Formula	Space group	Theory	Remark	Bulk modulus B<sub>0</sub> [GPa]
Pt4PdCu4	I4/mmm	DFT (PBEsol)	-	222
tetragonal cesium strontium chloride	P4/mbm, No. 127	PBEsol+D3(BJ)	-	27
monoclinic Pd-Pt-Cu compound Pd<sub>5</sub>PtCu<sub>4</sub>	P2/m, No. 10	PET-OMat-S (machine-learned potential)	-	163
tetragonal Rb<sub>2</sub>SnBrCl<sub>5</sub>	I4mm, No. 107	PET-OMat-S+D3(BJ) (machine-learned potential)	-	15
Ti5Ru4Zn	P4/mmm	PET-OMat-S (machine-learned potential)	-	179
Mg2Ge2PAs3	C2	HSE06 hybrid DFT	-	64
orthorhombic CuAgGa<sub>4</sub>As<sub>2</sub>Te<sub>4</sub>	C222, No. 21	DFT (PBEsol)	doubtful: it relaxed to a cell whose proportions differ from the given one's by over 8%	58
monoclinic ordered Hg<sub>0.5</sub>Zn<sub>0.5</sub>Se	Cm, No. 8	DFT (PBEsol)	-	57